Simulation summary

EAM (force field) gives CuPd5 (P4/mmm) (remark: without LO-TO splitting) a highest Γ-point phonon frequency of 224 1/cm.
r²SCAN gives Ag2Se2Sr (P-3m1) (remark: without LO-TO splitting) a highest Γ-point phonon frequency of 165 1/cm.
GGA-PBEsol gives Pb2Sn2HgTe5 (Cm) (remark: without LO-TO splitting) a highest Γ-point phonon frequency of 151 1/cm.
HSE predicts that B6GaIn2 (R-3m) (remark: without LO-TO splitting) has a highest Γ-point phonon frequency of 863 1/cm.